DFT results

Q: What does r2SCAN+rVV10 give for NpAg₂Cs₂Te₄ [C2/m, #12]?
A: The calculated band gap is 0.40 eV.

Task: estimate the r2SCAN result for AmCdBa₂O₆ [Fm-3m, #225].
Answer: field gradient Vzz (Ba) 1.30 ×10²¹ V/m², field gradient's asymmetry (Ba) 0.00, quadrupole coupling size (Ba) 7.44 MHz, highest NQR line (Ba) 3.72 MHz, field gradient Vzz (Cd) -4.54 ×10²¹ V/m² and field gradient's asymmetry (Cd) 0.00

Task: estimate the r2SCAN+rVV10 result for Bi₂HgFr₄ [R-3m, #166].
Answer: field gradient Vzz (Bi) 56.4 ×10²¹ V/m², field gradient's asymmetry (Bi) 0.00, quadrupole coupling size (Bi) 575 MHz and highest NQR line (Bi) 95.9 MHz

Task: estimate the r2SCAN result for AlRuHfSc [P4mm, #99].
Answer: electrons per atom (filled shells, Sc 3d) 1.8, band centre from the Fermi level (filled shells, Sc 3d) -2.48 eV, electrons per atom (filled shells, Hf 5d) 3.0, band centre from the Fermi level (filled shells, Hf 5d) -2.87 eV, electrons per atom (filled shells, Ru 4d) 7.4 and band centre from the Fermi level (filled shells, Ru 4d) -2.92 eV

Q: What does r2SCAN+rVV10 shifted to the HSE06 gap give for MnAc₂RaS₅ [I4/mcm, #140]?
A: The refractive index at 589 nm (across c) is 2.51 and the refractive index at 589 nm (along c) is 2.55.

Q: What does r2SCAN give for Ir₂Ni₅W₂ [P-1, #2]?
A: The unscreened plasma energy of free electrons is 3.04 eV, the least unscreened plasma energy over polarisations is 2.80 eV, the sunlight absorbed by an opaque piece is 35 %, the daylight through a 10 nm film is 13 %, the width of hyperbolic range is 0.00 eV and the mean interband ε2 from 800 to 2500 nm is 66.

Task: estimate the r2SCAN result for Ga₂AgY [Pnma, #62].
Answer: elastic constant (C44) 67.8 GPa, elastic constant (C55) 45.9 GPa and elastic constant (C66) 61.7 GPa

Task: estimate the r2SCAN result for CoBaSi₂ [Pmmn, #59].
Answer: colour CIELAB (L*) 73, colour CIELAB (a*) 4, colour CIELAB (b*) 11 and colour CIELAB (C*) 12

Task: estimate the r2SCAN result for Ni7GaAs2 [I4/mmm].
Answer: interband ε2 (3 eV) 9.7 and interband ε2 (5 eV) 6.2

Task: estimate the r2SCAN result for W₂ZrBa₂N₆ [R-3m, #166].
Answer: volume 18.0 Å³ per atom

Q: What does r2SCAN give for RhNiLa₄ [P2₁/m, #11]?
A: The interband ε2 (3 eV) is 12 and the interband ε2 (5 eV) is 6.1.

Task: estimate the r2SCAN result for Pa₂RaS₆ [P-31m, #162].
Answer: r2SCAN gap without the coupling 2.00 eV

Task: estimate the r2SCAN result for AuY₂Ge₃ [Fmmm, #69].
Answer: electrons per atom (filled shells, Y 4d) 2.2, band centre from the Fermi level (filled shells, Y 4d) -2.71 eV, electrons per atom (filled shells, Au 5d) 9.5, band centre from the Fermi level (filled shells, Au 5d) -6.04 eV, electrons per atom (filled shells, Ge 4s) 1.3 and band centre from the Fermi level (filled shells, Ge 4s) -9.87 eV

Task: estimate the HSE06 result for RaB₂H₆ [R3m, #160].
Answer: calculated least direct gap 5.00 eV, calculated band gap with spin-orbit coupling 4.77 eV and calculated least direct gap with spin-orbit coupling 5.00 eV

Q: What does r2SCAN give for La2Pd4Zn3Ga [P-4m2]?
A: The plasma frequency is 4.04 eV, the rms Fermi velocity is 4.78 ×10⁵ m/s, the resistivity times mean free path is 15.3 ×10⁻¹⁶ Ω m², the lowest plasma frequency is 3.12 eV, the highest plasma frequency is 4.43 eV and the resistivity times mean free path along best axis is 12.4 ×10⁻¹⁶ Ω m².

Task: estimate the r2SCAN result for SnGaMgY [Pmmm, #47].
Answer: states at the Fermi level 0.38 per eV per atom

Q: What does r2SCAN give for SrAgAu2Ga [I-4m2]?
A: The mean Bader basin volume (Sr) is 19.1 Å³, the mean Bader basin volume (Ag) is 20.4 Å³, the mean Bader basin volume (Au) is 27.1 Å³ and the mean Bader basin volume (Ga) is 18.0 Å³.

Q: What does r2SCAN+rVV10 give for PdRb₄As₂S₈ [P-1, #2]?
A: The nearest neighbours (As–S) is 2.13 Å, the nearest neighbours (Pd–S) is 2.35 Å and the nearest neighbours (Rb–S) is 3.25 Å.

Task: estimate the HSE06 result for UScCl₆ [C2/m, #12].
Answer: calculated band gap 2.00 eV

Task: estimate the r2SCAN result for Ba2In3Ge2 [C2/m].
Answer: mean Bader charge (Ba) 1.16 e, mean Bader charge (In) -0.17 e and mean Bader charge (Ge) -0.90 e

Task: estimate the r2SCAN+U result for Co₃CuCa₂Sr₂O₁₂ [Pm, #6].
Answer: volume 10.9 Å³ per atom

Task: estimate the r2SCAN result for ordered Hf₁.₅Zr₀.₅Pd [P4mm, #99].
Answer: plasma frequency 4.45 eV, rms Fermi velocity 5.04 ×10⁵ m/s, resistivity times mean free path 13.0 ×10⁻¹⁶ Ω m², lowest plasma frequency 3.88 eV, highest plasma frequency 4.71 eV and resistivity times mean free path along best axis 11.9 ×10⁻¹⁶ Ω m²

Q: What does r2SCAN with spin–orbit coupling give for MgBa₂SeO₆ [Fm-3m, #225]?
A: The r2SCAN gap with the coupling is 1.52 eV.

Q: What does r2SCAN give for IrB [P-6m2]?
A: The formation energy is -0.21 eV per atom.